Calculated properties

[DFT (LDA)] Ca-doped polar orthorhombic ZrO2 (Pca2₁) with Ca on 3.12% of cation sites and charge-compensating vacancies on 1.56% of O sites, biaxially strained (-1%) (111) film, single Zr31CaO63 SQS, coherent polarization reversal by exchange of the polar and nonpolar spacer layers (remark: not checked against measurements): switching barrier = 41.5 meV per formula unit, energy of the reversed state relative to the start, with the dopants left in place = 25.3 meV per formula unit, spontaneous polarization (half the charge switched along c) = 53.2 μC/cm²
[HSE06 on r²SCAN+rVV10 geometries] cation-codoped polar orthorhombic ZrO2 containing Lu (3.12% of cation sites) and Nb (3.12% of cation sites), fully relaxed at zero stress, one Zr30LuNbO64 special quasirandom structure, uniform switching path that exchanges the polar and spacer layers (remark: not checked against measurements; the band's highest image may be no saddle; may be too low, as this method's own top may lie elsewhere; another path to the same state is lower): switching barrier = 36.6 meV per formula unit
[DFT (LDA)] wurtzite AlN doped with 8.33% Gd on the cation sites, (0001) thin film, in-plane biaxial strain -1%, one Al44Gd4N48 quasirandom supercell, homogeneous ferroelectric switching along the path through the planar h-BN-like configuration (remark: not checked against measurements): switching barrier = 472.1 meV per formula unit, energy of the reversed state relative to the start, with the dopants left in place = 0.7 meV per formula unit
[DFT-r2SCAN] wurtzite GaN with B on 4.17% of the cation sites, (0001) film at -3% biaxial strain, one quasi-random Ga46B2N48 cell, uniform polarization reversal through the layered hexagonal structure (remark: not checked against measurements): switching barrier = 615.1 meV per formula unit, energy of the reversed state relative to the start, with the dopants left in place = 0.0 meV per formula unit
[HSE06 on r²SCAN+rVV10 geometries] wurtzite ZnO doped with 25% Ca on the cation sites, σ = 0, Zn36Ca12O48 SQS (one configuration), homogeneous P reversal, wurtzite → h-BN-like → inverted wurtzite (remark: not checked against measurements): switching barrier = 90.8 meV per formula unit
[r²SCAN+rVV10] Al-doped polar orthorhombic HfO2 (Pca2₁) with Al on 6.25% of cation sites and charge-compensating vacancies on 1.56% of O sites, (001) film with εxx = εyy = 0% in the film plane, one Hf30Al2O63 SQS supercell, all polar units switched together via the tetragonal phase (remark: not checked against measurements; the tetragonal structure is distorted): switching barrier = 59.5 meV per formula unit, energy of the reversed state relative to the start, with the dopants left in place = 38.1 meV per formula unit, spontaneous polarization (half the charge switched along c) = 45.0 μC/cm²
[DFT-r2SCAN] layered Sr-doped Pca2₁ HfO2, Sr on 6.25% of cation sites filling adjacent cation planes ⊥ b in turn, with compensating vacancies on 3.12% of O sites, tetragonal-phase-mediated homogeneous ferroelectric switching, Hf30Sr2O62 supercell, zero external stress (remark: not checked against measurements; the tetragonal structure is no minimum here, so the path may pass by others): switching barrier = 99.0 meV per formula unit, energy of the reversed state relative to the start, with the dopants left in place = 45.4 meV per formula unit, spontaneous polarization (half the charge switched along c) = 42.3 μC/cm²
[HSE06 on r²SCAN+rVV10 geometries] Ti-doped wurtzite GaN with Ti on 12.5% of cation sites and charge-compensating vacancies on 4.17% of cation sites, σ = 0, Ga40Ti6N48 SQS (one configuration), lowest path found for P reversal of 48 f.u., no constraint on the path (remark: not checked against measurements): switching barrier = 99.5 meV per formula unit
[DFT-PBEsol] HfO2 (Pca2₁) doped with Te at 12.5% of the cation sublattice, stress-free, one Hf28Te4O64 SQS, homogeneous ferroelectric reversal along the tetragonal-mediated path (remark: not checked against measurements; the tetragonal structure is distorted): switching barrier = 105.8 meV per formula unit, energy of the reversed state relative to the start, with the dopants left in place = 1.5 meV per formula unit, spontaneous polarization (half the charge switched along c) = 44.9 μC/cm²
[HSE06 on r²SCAN+rVV10 geometries] Ba-doped polar orthorhombic HfO2 (Pca2₁) with Ba on 3.12% of cation sites and charge-compensating vacancies on 1.56% of O sites, film orientation (001), biaxial strain +1%, one Hf31BaO63 SQS, switching path: uniform, via Pbcm, oxygen through the cation planes (remark: not checked against measurements): switching barrier = 192.0 meV per formula unit
[HSE06 on r²SCAN+rVV10 geometries] wurtzite AlN doped with 41.7% Sc on the cation sites, (0001) thin film, in-plane biaxial strain 0%, one Al28Sc20N48 quasirandom supercell, homogeneous ferroelectric switching along the path through the planar h-BN-like configuration (remark: not checked against measurements): switching barrier = 169.2 meV per formula unit
[HSE06 on r²SCAN+rVV10 geometries] La-doped polar orthorhombic HfO2 (Pca2₁) with La on 6.25% of cation sites and charge-compensating vacancies on 1.56% of O sites, σ = 0, Hf30La2O63 SQS (one configuration), lowest path found for P reversal of 32 f.u., no constraint on the path (remark: not checked against measurements): switching barrier = 55.4 meV per formula unit
[HSE06 on r²SCAN+rVV10 geometries] wurtzite AlN with 16.7% Mg and 16.7% Ti on the cation sublattice, σ = 0, Al32Mg8Ti8N48 SQS (one configuration), homogeneous P reversal, wurtzite → h-BN-like → inverted wurtzite (remark: not checked against measurements): switching barrier = 94.1 meV per formula unit
[r²SCAN+rVV10] Sr-doped polar orthorhombic HfO2 (Pca2₁) with Sr on 3.12% of cation sites and charge-compensating vacancies on 1.56% of O sites, biaxially strained (+2%) (111) film, single Hf31SrO63 SQS, coherent polarization reversal by exchange of the polar and nonpolar spacer layers (remark: not checked against measurements; another path to the same state is lower): switching barrier = 68.6 meV per formula unit
[HSE06 on r²SCAN+rVV10 geometries] wurtzite GaN with Ca on 8.33% of the cation sites and Ge on 8.33% of the cation sites, stress-free, one quasi-random Ga40Ca4Ge4N48 cell, lowest unconstrained path found for polarization reversal in 48 formula units (remark: not checked against measurements): switching barrier = 86.3 meV per formula unit
[DFT-r2SCAN] polar orthorhombic (Pca21) HfO2 with Sn on 3.12% of the cation sites and uncompensated vacancies on 3.12% of the O sites, stress-free, one quasi-random Hf31SnO62 cell, uniform polarization reversal with oxygen crossing the cation planes, through Pbcm (remark: not checked against measurements): switching barrier = 183.5 meV per formula unit, energy of the reversed state relative to the start, with the dopants left in place = 38.2 meV per formula unit, spontaneous polarization (half the charge switched along c) = 71.0 μC/cm²
[DFT-r2SCAN] Al-doped polar orthorhombic Hf0.5Zr0.5O2 (Pca2₁) with Al on 6.25% of cation sites and charge-compensating vacancies on 1.56% of O sites, (001) film, biaxial strain ε = -1%, one Hf15Zr15Al2O63 quasirandom cell, lowest-lying unconstrained +P to −P path found, 32 f.u. (remark: not checked against measurements): switching barrier = 28.9 meV per formula unit
[DFT-PBEsol] ZrO2 (Pca2₁) doped with Si at 6.25% of the cation sublattice, (001) film with εxx = εyy = -2% in the film plane, one Zr30Si2O64 SQS supercell, all polar units switched together via the tetragonal phase (remark: not checked against measurements): switching barrier = 31.2 meV per formula unit, energy of the reversed state relative to the start, with the dopants left in place = 12.8 meV per formula unit, spontaneous polarization (half the charge switched along c) = 50.8 μC/cm²
[DFT-r2SCAN] wurtzite Al0.75Sc0.25N doped with 33.3% Ga on the cation sites, σ = 0, Al20Ga16Sc12N48 SQS (one configuration), lowest path found for P reversal of 48 f.u., no constraint on the path (remark: not checked against measurements): switching barrier = 81.9 meV per formula unit
[DFT-PBEsol] polar orthorhombic (Pca21) HfO2 with Ca on 3.12% of the cation sites and compensating vacancies on 1.56% of the O sites, (001) film at 0% biaxial strain, one quasi-random Hf31CaO63 cell, uniform polarization reversal with the polar and spacer layers swapping roles (remark: not checked against measurements): switching barrier = 47.0 meV per formula unit, energy of the reversed state relative to the start, with the dopants left in place = 18.1 meV per formula unit, spontaneous polarization (half the charge switched along c) = 50.4 μC/cm²
[RPA@r²SCAN on r²SCAN+rVV10 geometries] ZrO2 in the polar orthorhombic Pca2_1 phase, (001)-oriented layer strained biaxially by -3%, whole-crystal polarization flip where former spacer layers turn polar and former polar layers turn into spacers (remark: not checked against measurements): switching barrier = 48.0 meV per formula unit
[DFT-PBEsol] Hf0.5Zr0.5O2 (Pca2₁) doped with Ge at 6.25% of the cation sublattice, biaxially strained (-3%) (001) film, single Hf15Zr15Ge2O64 SQS, coherent polarization reversal by exchange of the polar and nonpolar spacer layers (remark: not checked against measurements): switching barrier = 55.8 meV per formula unit, energy of the reversed state relative to the start, with the dopants left in place = 1.5 meV per formula unit, spontaneous polarization (half the charge switched along c) = 57.5 μC/cm²
[DFT-r2SCAN] HfO2 (Pca2₁) doped with Si at 6.25% of the cation sublattice, (111) film with εxx = εyy = -2% in the film plane, one Hf30Si2O64 SQS supercell, all polar units switched together via the tetragonal phase (remark: not checked against measurements; the tetragonal structure is distorted): switching barrier = 9.4 meV per formula unit, energy of the reversed state relative to the start, with the dopants left in place = 0.3 meV per formula unit, spontaneous polarization (half the charge switched along c) = 38.3 μC/cm²
[HSE06 on r²SCAN+rVV10 geometries] wurtzite GaN with 4.17% Mg and 4.17% Si on the cation sublattice, σ = 0, Ga44Mg2Si2N48 SQS (one configuration), lowest path found for P reversal of 48 f.u., no constraint on the path (remark: not checked against measurements): switching barrier = 109.9 meV per formula unit
[DFT-r2SCAN] ZrO2 (Pca2₁) doped with Ti at 6.25% of the cation sublattice, (111) film with εxx = εyy = 0% in the film plane, one Zr30Ti2O64 SQS supercell, all polar units switched together via the tetragonal phase (remark: not checked against measurements): switching barrier = 35.7 meV per formula unit, energy of the reversed state relative to the start, with the dopants left in place = 3.0 meV per formula unit, spontaneous polarization (half the charge switched along c) = 49.3 μC/cm²
[r²SCAN+rVV10] wurtzite AlN doped with 8.33% Gd on the cation sites, σ = 0, Al44Gd4N48 SQS (one configuration), homogeneous P reversal, wurtzite → h-BN-like → inverted wurtzite (remark: not checked against measurements): switching barrier = 234.5 meV per formula unit, energy of the reversed state relative to the start, with the dopants left in place = 0.8 meV per formula unit
[r²SCAN+rVV10] ZrO2 (Pca2₁) doped with Sn at 12.5% of the cation sublattice, stress-free, one Zr28Sn4O64 SQS, homogeneous ferroelectric reversal along the tetragonal-mediated path (remark: not checked against measurements): switching barrier = 39.8 meV per formula unit, energy of the reversed state relative to the start, with the dopants left in place = 0.5 meV per formula unit, spontaneous polarization (half the charge switched along c) = 49.2 μC/cm²
[DFT (LDA)] polar orthorhombic (Pca21) Hf0.5Zr0.5O2 with Al on 3.12% of the cation sites, Ga on 3.12% of the cation sites and compensating vacancies on 1.56% of the O sites, stress-free, one quasi-random Hf15Zr15AlGaO63 cell, uniform polarization reversal with the polar and spacer layers swapping roles (remark: not checked against measurements): switching barrier = 44.9 meV per formula unit, energy of the reversed state relative to the start, with the dopants left in place = 26.6 meV per formula unit, spontaneous polarization (half the charge switched along c) = 48.2 μC/cm²
[r²SCAN+rVV10] Hf0.5Zr0.5O2 (Pca2₁) doped with Ce at 6.25% of the cation sublattice, (001) film with εxx = εyy = +2% in the film plane, one Hf15Zr15Ce2O64 SQS supercell, all polar units switched together via the tetragonal phase (remark: not checked against measurements; the tetragonal structure is no minimum here, so the path may pass by others): switching barrier = 53.3 meV per formula unit, energy of the reversed state relative to the start, with the dopants left in place = 3.0 meV per formula unit, spontaneous polarization (half the charge switched along c) = 43.8 μC/cm²
[DFT (LDA)] Hf0.5Zr0.5O2 in the polar orthorhombic Pca2_1 phase, (111) film with εxx = εyy = 0% in the film plane, one Hf16Zr16O64 SQS supercell, all polar units switched together via the tetragonal phase (remark: not checked against measurements): switching barrier = 57.6 meV per formula unit, spontaneous polarization (half the charge switched along c) = 56.6 μC/cm²
[r²SCAN+rVV10] wurtzite GaN with Ca on 8.33% of the cation sites and Zr on 8.33% of the cation sites, stress-free, one quasi-random Ga40Ca4Zr4N48 cell, lowest unconstrained path found for polarization reversal in 48 formula units (remark: not checked against measurements): switching barrier = 92.3 meV per formula unit
[HSE06 on r²SCAN+rVV10 geometries] wurtzite AlN with 12.5% Mg and 12.5% Si on the cation sublattice, σ = 0, Al36Mg6Si6N48 SQS (one configuration), homogeneous P reversal, wurtzite → h-BN-like → inverted wurtzite (remark: not checked against measurements): switching barrier = 223.5 meV per formula unit